Simulation summary

MEAM (force field) predicts that Pt (space group R-3m) (+2% biaxial strain in the (0001) plane) has an E_strained − E_unstrained of 12.18 meV per atom and a mean in-plane stress σ∥ (positive = tensile) of 6.202 GPa.
r²SCAN gives Pt2MnTa (space group I4/mmm) a total magnetic moment per atom of 0.82 μ_B/atom.
r²SCAN predicts that Mg2TeSO8 (space group P-4m2) has a CBM effective mass of 1.03 m_e.
HSE06@PBE predicts that La2AlLuO6 (space group Pm) has a theoretical energy band gap of 5.00 eV.
r²SCAN gives Sr3N2 (space group C2/m) a unit-cell edge length a of 15.94 Å, a b of 4.064 Å, a lattice parameter c of 10.08 Å, a crystallographic density Dx of 4.517 g cm⁻³, a mean nearest-neighbor separation of 2.559 Å and a lattice angle β of the conventional cell of 100.6 degrees.
GGA-PBEsol gives α-VSr2O4 (+1.5% biaxial strain parallel to (001), zero out-of-plane strain) a DOS near EF (about ±0.2 eV) of 0.379 states/eV per atom, a degree of spin polarisation around EF of 84.60 %, a maximum local spin moment of 0.760 Bohr magnetons, an E_strained − E_unstrained of 5.776 meV per atom and a mean in-plane stress σ∥ (positive = tensile) of 4.681 GPa.
B3LYP gives MnZn6O8 (space group Fm-3m) a theoretical energy band gap of 3.73 eV.
r2SCAN+rVV10 predicts that hexagonal NiSrO3 (space group P6_3/mmc) (at 9 gigapascals) has a hole effective mass (harmonic mean over directions) of 3.395 m_e.